Calculated properties

Within HSE06 hybrid DFT, Cs$_2$SiF$_6$ (space group Fm$\bar{3}$m) is found to have a net magnetic moment of 0.0 μB/atom. Within r2SCAN meta-GGA, NaTaN$_2$ (space group R$\bar{3}$m) is found to have a Debye mean of the sound speeds of 3.83 km/s, a highest sound speed in any direction of 7.43 km/s, a lowest sound speed in any direction of 2.67 km/s, an acoustic impedance of a polycrystal of 48.4 MRayl and a least lattice thermal conductivity at 300 K by Cahill's model of 1.19 W/(m K). Tl$_2$Pb$_2$Ge$_2$O$_7$ (space group P$\bar{3}$m1) was studied in r2SCAN meta-GGA, where its net magnetic moment equals 0.0 μB/atom. Li$_2$NiP$_2$ (space group Cmcm) was studied in HSE06 hybrid DFT, where its theoretical band gap equals 1.1 eV. LiScF$_4$ (space group I4$_1$/a) was studied in r2SCAN meta-GGA, where its shear modulus equals 34 GPa and its Young's modulus equals 92 GPa. Within r2SCAN meta-GGA, ScCoAl$_4$Si (space group P4/mmm) is found to have a resistivity at 300 K of a square wire 8 nm wide in r2SCAN of 20.6 μΩ cm. Within r2SCAN, averaged at 300 K, YZrTaO$_6$ (space group Cc) is found to have a mean hole mass of 1.79 mₑ. Within r2SCAN, for the best-conducting or the mean polarisation, LiYSe (space group R$\bar{3}$m) is found to have an energy of the lowest plasmon for the best-conducting or the mean polarisation of 0.53 eV. Li2CrO3 (space group Fddd) was studied in a learned potential, at 300 K with vibrations, on a structure that the potential relaxed and DFT didn't, where its volume at 300 K with vibrations by a learned potential equals 8.42 Å³ per atom. Within r2SCAN+rVV10, K$_2$HgSnSe$_4$ (space group I$\bar{4}$2m) is found to have a Fröhlich coupling α of the holes of 2.06, a binding of the holes' large polaron of 41.5 meV, a mean energy of the longitudinal polar phonons of 19 meV and a static permittivity behind the polarons of 10.5. Within r2SCAN+rVV10, TeO2 (space group P21/c) is found to have a density of 5.77 g/cm³, an energy above competing phases of 11 meV/atom and a cohesive energy of 3.84 eV/atom. When TeO2 (P41212) is measured, the cohesive energy is 3.57 eV per atom (heats of formation). When TeO2 (tetragonal, P41212) is measured, the density is 6.018 g/cm³ (298 K, X-ray density). RbCu2Si (space group R-3m) was studied in r2SCAN meta-GGA, where its formation energy equals -0.1 eV/atom. ScIn$_2$Cl$_4$F (space group P4/mmm) was studied in r2SCAN+rVV10, where its volume equals 27 Å³/atom. Within r2SCAN+rVV10, CsNbSe3 (space group Cmc21) is found to have a formation energy of -1.2 eV/atom. WMo$_3$Se$_2$S$_6$ (space group P$\bar{6}$m2) was studied in r2SCAN+D4, where its density-of-states mass of the electrons equals 2.61 mₑ, its electrons' least distance to the next band, among the states near their edge equals 0.00 eV, its electron mass in the lightest direction equals 0.44 mₑ, its electrons' distance to the next band at their edge equals 0.00 eV, its density-of-states mass of the holes equals 1.49 mₑ and its holes' least distance to the next band, among the states near their edge equals 0.07 eV. Within r2SCAN+rVV10, K2LiAlH3F3 (space group R-3m) is found to have a volume of 12 Å³/atom.